Task: estimate the LDA result for ordered Sn0.5Si0.5C in P6_3mc.
Answer: hole mass (harmonic mean over directions) 0.483 m_e

Q: What does PET-OMat-S (machine-learned potential) give for Ge2FeTaO6 in P4/mmm?
A: The lowest optical phonon at the zone centre (negative if imaginary) is -265.6 cm⁻¹.

Task: estimate the revPBE result for SnMnAg2S4 in I-42m.
Answer: calculated band gap 0.00 eV
Experiment gives SnMnAg2S4 (monoclinic) a band gap of 2.0 eV.

Q: What does PBE give for ordered Ge0.5Si0.5O2 in I-4m2 (at the lattice parameters of SnSiO4) (remark: doubtful)?
A: The hole mass (harmonic mean over directions) is 4.283 m_e.

Task: estimate the GFN1-xTB (tight binding) result for MoW3S4Se4 in Cm.
Answer: volume 18.0 Å³/atom

Q: What does PBEsol give for GaInSTe in Pmn2_1 ([100] axis strained uniaxially by +1.5%)?
A: The longest distance from Te to its first shell of neighbours is 2.701 Å and the mean transverse strain is -0.594 %.

Task: estimate the MACE-MPA-0 (machine-learned potential) result for Lu2YLaO6 in P4/mmm.
Answer: lowest optical phonon at the zone centre (negative if imaginary) -224.7 cm⁻¹

Q: What does HSE06@PBE give for Y2O3 in R-3c (-0.75% biaxial strain in the (0001) plane)?
A: The calculated band gap is 6.20 eV.
In the lab, unstrained Y2O3 (Ia-3) shows a band gap of 5.6 eV (approximate value).